Simulation summary

Calculations on Bi2SiN2O2 [P-3m1] (on the lattice of Bi2CN2O2) with HSEsol yield a calculated smallest direct gap of 1.562 eV and a median energy of the optical transitions of 5.495 eV.
Calculations on orthorhombic Al2TiO5 [Pnnm, #58] with HSE06 hybrid DFT yield a calculated smallest direct gap of 5.553 eV.
With HSE06 hybrid DFT, we obtain for monoclinic Mg3WN4 [C2/m, #12] (+0.5% (001) biaxial strain) a calculated smallest direct gap of 3.775 eV, a hole mass (harmonic mean over directions) of 0.803 m_e, an energy relative to the unstrained cell of 0.169 meV/atom and a mean in-plane stress, positive in tension of 0.577 GPa.
Calculations on hexagonal AgAlO2 [P63/mmc, #194] with PBEsol+D3(BJ) yield a calculated smallest direct gap of 2.565 eV.
With DSH, we obtain for tetragonal NaBaOH [P4/nmm, #129] a calculated smallest direct gap of 4.236 eV.
With HSE06 hybrid DFT, we obtain for rhombohedral Y3AlTe6 [R-3, #148] a calculated smallest direct gap of 1.745 eV.
With HSE06 hybrid DFT, we obtain for rhombohedral Pb4CdS3Se2 [R3m, #160] a calculated smallest direct gap of 0.998 eV.
With r2SCAN+D3(BJ), we obtain for Hf2Ti2SnS10 [C2/m] (+2.4% biaxial strain in the (100) plane, other dimensions held) a calculated smallest direct gap of 0.927 eV.
With HSE06@PBE, we obtain for InGaSSe [Pmn21] (+2% biaxial strain in the (001) plane, other dimensions held) a calculated smallest direct gap of 2.178 eV.
Calculations on sinoite (Si2N2O) ([100]–[001] shear strain: +1.2%) with r2SCAN meta-GGA yield a calculated smallest direct gap of 5.628 eV.
Calculations on cubic BaMgLaTaO6 [F-43m, #216] with B1WC yield a calculated smallest direct gap of 4.996 eV.
With HSE06 hybrid DFT, we obtain for orthorhombic HCdOF [Pmn21, #31] a calculated smallest direct gap of 3.755 eV.
Calculations on Zn4TaNbO9 [P3c1] with HSE06 hybrid DFT yield a calculated smallest direct gap of 4.538 eV.
With evGW0@r2SCAN, we obtain for tetragonal Mg2Ti2Ir2InAl [P-4m2, #115] (-1% (001) biaxial strain) a calculated smallest direct gap of 1.329 eV and a median energy of the optical transitions of 2.971 eV.
Calculations on monoclinic Ge7Se6Te [C2/m, #12] with HSE06 hybrid DFT yield a calculated smallest direct gap of 0.264 eV.
With DFT-LDA, we obtain for monoclinic C2H6Mg [P21/c, #14] (at the lattice parameters of C2H6Zn) a calculated smallest direct gap of 2.755 eV.
With HISS+SOC, we obtain for tetragonal Rb2TiWN4 [I-4, #82] (+2% (001) biaxial strain, out-of-plane dimension fixed) a calculated smallest direct gap of 3.214 eV, a hole mass (harmonic mean over directions) of 0.667 m_e, an energy relative to the unstrained cell of 5.999 meV/atom and a mean in-plane stress, positive in tension of 2.452 GPa.
Calculations on monoclinic AgAuCl4 [C2/m, #12] with GW (G0W0 from PBE) yield a calculated smallest direct gap of 2.795 eV.
With M06-HF, we obtain for triclinic C18H12Br4 [P-1, #2] (+2.4% (001) biaxial strain, out-of-plane dimension fixed) a calculated smallest direct gap of 6.781 eV.
With PBEsol0, we obtain for rhombohedral ordered Cd0.4Hg0.6Se [R3m, #160] a calculated smallest direct gap of 0.667 eV.
Calculations on trigonal ordered GaTe0.5S0.5 [P-3m1, #164] (-1.6% [1-100] uniaxial strain) with HSE06+D3 yield a calculated smallest direct gap of 0.633 eV, an energy relative to the unstrained cell of 1.508 meV/atom and a uniaxial stress, positive in tension of -1.557 GPa.
With HSE06 hybrid DFT, we obtain for Rb2GeBr3Cl2I [Cm] a calculated smallest direct gap of 1.382 eV and a hole mass (harmonic mean over directions) of 0.846 m_e.
With BEEF-vdW, we obtain for monoclinic C13H11Br2N2Sb [Cm, #8] (pressure: 8 GPa) (remark: doubtful: the cell isn't fully relaxed) a calculated smallest direct gap of 1.981 eV.
With SCAN+rVV10, we obtain for Mg4BiSe2Cl [I4/mmm] a calculated smallest direct gap of 1.849 eV.